{"formula": "L10 CrPt", "xc": "r2SCAN", "E_f [eV atom⁻¹]": -0.48}
{"formula": "OsCu₂Zn₃", "sg": "#65", "xc": "r2SCAN", "E_f [eV atom⁻¹]": 0.03}
{"formula": "Al2Ge", "sg": "Cmcm", "case": "no spin", "xc": "r2SCAN", "E_f [eV atom⁻¹]": 0.01}
{"formula": "La₅Fe₂Nb₂Si₂N₇", "sg": "#139", "xc": "r2SCAN", "E_f [eV atom⁻¹]": -1.24}
{"formula": "Ni₃Cu₃Te", "sg": "#38", "xc": "r2SCAN", "E_f [eV atom⁻¹]": -0.01}
{"formula": "Pd₂CuZn₃", "sg": "#123", "case": "spin-restricted", "xc": "r2SCAN", "E_f [eV atom⁻¹]": -0.42}
{"formula": "Al4Ge3", "sg": "P-4m2", "xc": "r2SCAN", "E_f [eV atom⁻¹]": 0.02}
{"formula": "Mn₃GaN", "sg": "#63", "xc": "r2SCAN", "E_f [eV atom⁻¹]": -0.41}
{"formula": "Ag2PtMoTe6", "sg": "P-3", "xc": "r²SCAN+rVV10", "E_f [eV atom⁻¹]": -0.20}
{"formula": "WFe₃P₂", "sg": "#31", "xc": "r2SCAN", "E_f [eV atom⁻¹]": -0.28}
{"formula": "Co₃SnSi", "sg": "#38", "xc": "r2SCAN", "E_f [eV atom⁻¹]": -0.03}
{"formula": "NiCoAlO₄", "sg": "#122", "xc": "r2SCAN", "E_f [eV atom⁻¹]": -1.96}